First-principles data

Task: estimate the DFT-PBEsol result for tantalum niobium oxide (TaNbO4) in P2_1/c (-3% strain applied along the [100] axis).
Answer: V/N 11.6 Å3/atom